an intermediate of the gas-phase ligand exchange WOF4 + Ga(CH3)3 → WO(CH3)F3 + Ga(CH3)2F, singlet, with both the old and the new bonds, off the path by ωB97X-D3(BJ) => W–F separation for the bond that undergoes scission in the reaction 1.93 Å, MBO(W–F) for the bond broken during the reaction 0.73, Ga–C separation for the bond that undergoes scission in the reaction 2.06 Å, MBO(Ga–C) for the bond broken during the reaction 0.73, W-C bond distance (bond that forms during the reaction) 2.61 Å, tungsten-carbon bond order from Mayer analysis for the bond that the reaction forms 0.33
transition state of the gas-phase abstraction reaction between WF6 and GeH3 to give WF5 and GeH3F, on the doublet potential energy surface by ωB97X-D3(BJ) => distance between the W and F atoms of the bond being broken 1.86 Å, Mayer bond order of the scissile tungsten–fluorine bond 0.95, r(Ge–F) for the bond being formed 2.77 Å, BO_Mayer(Ge–F) of the forming bond 0.07
exchange reaction WH3(O)F(g) + SiH4(g) → WH4(O)(g) + SiH3F(g) by ωB97X-D3(BJ) => first reactant's reacting W–F bond length 1.87 Å, Mayer bond order (MBO) of the reactive W–F bond in the first reactant 0.95, Hirshfeld partial charge on the W atom of the first reactant 0.67 e, Si–H bond length (reacting bond, second reactant) 1.48 Å, Mayer bond order of the reacting Si-H bond in the second reactant 0.96, q_Hirshfeld(Si) in reactant 2 0.29 e